formula & system & method & remark & Gibbs free energy of the product complex relative to the separated reactants at 25 °C [kJ/mol] \\
\hline
HF2⁻ attack on a Zr(OH)3-OZr(OH)3 cluster representing ZrO2 with Zr–O bond rupture in aqueous medium & 4 further explicit waters, etchant at 1 mol/L, a path on which the metal first binds the new group & LC-ωPBE-D3(BJ)/SMD//B3LYP-D4 & this method missed its lab check; includes the metal's uptake of water; the metal may hold too few waters; forms with a further bridge, which can be much lower, were left out & -136.8 \\